Task: estimate the r²SCAN+rVV10 result for the reaction Sr-O + HF → Sr-F + H-O of one molecule with one Sr-O bond in SrTiO3 (amorphous) (one representative bond (d = 2.66 Å), attacked Sr with 6 O neighbours, leaving O with 1 Ti and 3 Sr neighbours at 96°, 98°, 107° to the bond, no molecule present) (remark: a learned potential made the glass).
Answer: net Bader charge of the strontium atom under attack 1.63 e and leaving O Bader charge -1.27 e